DFT results

K2SiAs2 (space group Ibam, No. 72), neutral neon in an interstitial position, supercell size: 30 atoms, reference: pure elements / DFT (LDA) (remark: doubtful: it includes the strain energy of another functional's geometry) / energy of formation: 0.28 eV
BaSr4Ca4 (space group I4/mmm, No. 139), neutral barium-on-calcium antisite, supercell size: 27 atoms, reference: pure elements / PET-OMat-S (machine-learned potential) / energy of formation: 0.06 eV
NbRhNi4 (space group F-43m), neutral Nb vacancy, 24-atom cell, from the pure elements / DFT-PBEsol / energy of formation: 5.38 eV
Ta2Pd9Ga (space group P4/mmm, No. 123), neutral missing palladium atom (site 4 of 4), supercell size: 24 atoms, reference: pure elements / DFT (r2SCAN) / energy of formation: 1.84 eV
Rb2GeAs2 (space group Ibam, No. 72), neutral missing rubidium atom, supercell size: 30 atoms, reference: pure elements / hybrid DFT (HSE06) (remark: doubtful: it includes the strain energy of another functional's geometry) / energy of formation: 2.06 eV
Ga8Se3S5 (space group P1), neutral Se vacancy (site 1 of 3), 32-atom cell, from the pure elements / PBEsol+D3 (remark: doubtful: it includes the strain energy of another functional's geometry) / energy of formation: 2.67 eV
Ti2NiAl (space group I4/mmm, No. 139), neutral missing aluminum atom, supercell size: 32 atoms, reference: pure elements / hybrid DFT (HSE06) (remark: doubtful: it includes the strain energy of another functional's geometry) / energy of formation: 3.69 eV
MgPd2Cu (space group P4/mmm, No. 123), neutral copper-on-palladium antisite, supercell size: 32 atoms, reference: pure elements / DFT-PBEsol / energy of formation: 0.76 eV
YbBi2O4Cl (space group P4/mmm), neutral Yb vacancy, 32-atom cell, from the pure elements / SevenNet-0 (machine-learned potential) / energy of formation: 10.68 eV
Na3PoF (space group Pm-3m, No. 221), neutral missing fluorine atom, supercell size: 40 atoms, reference: pure elements / r2SCAN+D4 / energy of formation: 6.45 eV
ordered Hf0.5Zr0.5Au (space group P4mm, No. 99), neutral missing gold atom (next to 8 Au, 2 Hf and 4 Zr), supercell size: 32 atoms, reference: pure elements / DFT (r2SCAN) / energy of formation: 1.99 eV
Hf2Pt2Se5Te3 (space group Pm, No. 6), neutral missing tellurium atom (site 3 of 3), supercell size: 24 atoms, reference: pure elements / HSE06+D3(BJ) (remark: doubtful: it includes the strain energy of another functional's geometry) / energy of formation: 2.36 eV
PdPtGe (space group P4/nmm), neutral O interstitial, 24-atom cell, from the pure elements / DFT-PBEsol / energy of formation: -0.25 eV
HfWRuC (space group P-6m2, No. 187), neutral missing carbon atom, supercell size: 32 atoms, reference: pure elements / DFT (r2SCAN) / energy of formation: 2.04 eV
VMnCo4Ga2 (space group R-3m, No. 166), neutral missing gallium atom, supercell size: 32 atoms, reference: pure elements / PET-OMat-S (machine-learned potential) / energy of formation: 2.88 eV
GaAl6Sb7 (space group R3m, No. 160), neutral gallium-on-antimony antisite (site 2 of 7), supercell size: 42 atoms, reference: pure elements / hybrid DFT (HSE06) (remark: doubtful: it includes the strain energy of another functional's geometry) / energy of formation: 2.62 eV